Relaxed structures from a DFT study of the aqueous cleavage of the Nb-N bond of NbO(OH)2-NHNbO(OH)2 (a cluster model of the oxidised surface of a nitride of Nb) by H3PO4; 3 further explicit waters

They can include metastable forms and fragments. Learned potentials proposed many of the starting structures.

An intermediate (14 H, 1 N, 2 Nb, 13 O and 1 P atoms, singlet), relaxed in B3LYP-D4 in a continuum of water:
31
pbc="F F F"
O 2.023 -0.743 4.12
Nb 1.71 -0.064 2.361
O 2.705 -0.797 1.141
O 2.454 1.695 2.542
N -0.113 0.929 1.68
Nb -0.475 1.546 -0.39
O 0.831 2.676 -0.467
O -1.913 2.725 0.141
O -1.335 1.672 -2.372
O -0.008 -2.044 -2.691
P 0.342 -1.654 -1.285
O 1.847 -2.12 -1.021
O -0.57 -2.211 -0.198
O 0.39 -0.089 -1.111
O -2.237 -0.11 0.022
O 0.202 -1.708 2.216
O -1.023 -0.107 -4.186
H -2.94 -0.113 -0.646
H 2.943 2.169 1.851
H -0.927 0.382 1.977
H -2.83 2.427 0.243
H -2.179 2.13 -2.51
H -1.211 0.972 -3.112
H -0.151 1.8 2.221
H -0.355 0.167 -4.833
H -0.613 -0.866 -3.679
H -1.81 -1.005 -0.027
H 0.495 -2.535 2.63
H 2.237 -1.698 -0.209
H 2.625 -1.48 4.316
H -0.116 -1.946 1.277

An intermediate (14 H, 1 N, 2 Nb, 13 O and 1 P atoms, singlet), relaxed in B3LYP-D4 in a continuum of water:
31
pbc="F F F"
O 2.27 -1.726 1.71
Nb 1.002 -0.428 2.499
O 1.121 -0.33 4.214
O -0.442 -1.821 2.221
N -0.682 0.894 1.888
Nb -1.269 0.97 -0.203
O -2.644 -0.058 -0.045
O -2.136 2.691 -0.062
O 0.737 2.269 -0.161
O -0.005 -2.289 -2.566
P 0.285 -1.92 -1.154
O 1.796 -2.243 -0.823
O -0.609 -2.753 -0.162
O 0.083 -0.421 -0.808
O -1.181 1.463 -2.324
O 2.052 1.119 1.827
O -0.908 -0.335 -4.142
H -1.059 0.762 -3.059
H -1.313 -1.728 2.635
H -1.515 0.623 2.422
H -1.659 3.522 -0.217
H 1.218 2.273 -1.004
H 1.373 1.915 0.522
H -0.443 1.841 2.199
H -0.548 -1.102 -3.618
H -0.214 -0.105 -4.778
H -1.791 2.142 -2.652
H -0.581 -2.413 0.808
H 2.046 -2.073 0.142
H 2.584 -2.484 2.229
H 2.434 1.745 2.462

An intermediate (14 H, 1 N, 2 Nb, 13 O and 1 P atoms, singlet), relaxed in B3LYP-D4 in a continuum of water:
31
pbc="F F F"
O 1.845 -0.603 1.004
Nb 0.367 -1.112 1.797
O 0.916 -2.607 2.884
O 0.056 -2.452 0.053
N -1.037 0.151 0.603
Nb -0.494 2.209 -0.024
O -1.791 3.093 0.694
O 0.823 2.342 1.404
O 0.269 3.447 -1.312
O 0.1 0.496 -3.367
P 1.156 -0.15 -2.519
O 2.601 0.034 -3.185
O 1.048 -1.606 -2.182
O 1.211 0.715 -1.154
O -1.658 1.573 -1.815
O 0.113 0.228 3.154
O -1.756 -2.058 2.289
H -1.066 1.138 -2.514
H -0.822 -2.833 -0.103
H -1.319 -0.386 -0.221
H 1.695 1.933 1.276
H 2.769 0.928 -3.529
H 0.377 -3.238 3.385
H -1.896 0.279 1.147
H -2.543 -1.894 1.746
H 1.626 0.218 -0.383
H -2.44 1.008 -1.708
H 0.341 1.143 2.885
H 0.417 -2.132 -0.84
H 0.885 3.134 -1.994
H -1.796 -2.998 2.53

The products' complex (14 H, 1 N, 2 Nb, 13 O and 1 P atoms, singlet), relaxed in B3LYP-D4 in a continuum of water:
31
pbc="F F F"
O -4.095 0.571 -1.873
Nb -2.473 0.276 -1.35
O -1.409 1.941 -1.758
O -2.555 -1.264 -0.211
N -2.551 1.356 0.67
Nb 0.728 -0.676 1.73
O 0.106 1.105 2.182
O 2.906 0.273 1.409
O -0.789 -1.532 1.831
O 0.72 -0.275 -0.26
P 1.556 0.16 -1.49
O 1.128 1.635 -1.831
O 1.095 -0.765 -2.682
O 3.03 0.078 -1.291
O 1.879 -2.459 0.906
O 1.524 -1.242 3.4
O -1.509 -0.621 -2.848
H -1.667 2.815 -1.428
H 0.724 1.853 2.152
H -1.638 1.325 1.148
H 3.19 0.225 0.461
H -3.228 0.921 1.303
H 2.45 -1.113 3.656
H 0.115 1.801 -1.812
H 0.086 -0.762 -2.807
H 1.929 -3.244 1.475
H 1.625 -2.773 0.022
H 3.643 -0.076 1.934
H -2.809 2.344 0.592
H -1.785 -0.434 -3.759
H -1.925 -1.442 0.532

The reactants' complex (14 H, 1 N, 2 Nb, 13 O and 1 P atoms, singlet), relaxed in B3LYP-D4 in a continuum of water:
31
pbc="F F F"
O 0.83 -2.83 0.825
Nb -0.229 -1.498 1.801
O -0.249 -1.789 3.496
O -1.988 -2.103 1.306
N -0.885 0.522 1.325
Nb -1.511 0.879 -0.784
O 0.478 1.878 -0.67
O -1.729 1.94 -2.389
O -0.879 -0.621 -1.41
O 3.988 -0.672 -2.385
P 2.747 -0.829 -1.58
O 2.803 -2.243 -0.845
O 1.506 -0.9 -2.586
O 2.45 0.242 -0.531
O 1.655 -0.345 1.823
O -2.08 2.998 0.213
O -3.324 0.481 -0.297
H 2.369 -0.797 2.301
H -2.252 -2.085 0.37
H -1.714 0.705 1.901
H -1.913 2.892 -2.38
H 0.612 -0.83 -2.151
H -1.377 3.668 0.232
H -0.185 1.208 1.62
H -3.712 -0.405 -0.222
H 0.637 2.511 -1.387
H 2.026 -0.116 0.898
H -2.455 2.992 1.108
H 1.055 -3.664 1.269
H 2.042 -2.44 -0.222
H 1.281 1.252 -0.65
